DFT results

According to rev-vdW-DF2, the reaction Zn(iPr-amd)(C2H5)* → Zn(iPr-amd)* + C2H5* on Cu(111) (iPr-amd: N,N'-diisopropylacetamidinate) has a Zn-C separation at the saddle point for the dissociating bond of 2.54 Å, a rigid-slab imaginary frequency at the first-order saddle point, given as a positive number of 71 cm⁻¹, a net QTAIM charge on the adsorbate in the transition state of -0.14 e and a ΔZPE‡ (forward) of -0.01 eV.